| compound | space group | theory | magnetization M [Bohr magnetons per atom] |
|---|---|---|---|
| Lu₃O₄F | C2/m, no. 12 | DFT-r2SCAN | 0.00 |